First-principles data

PtIr$_3$ (P2/m); MACE-MPA-0 (machine-learned potential); energy of formation 0.28 eV/atom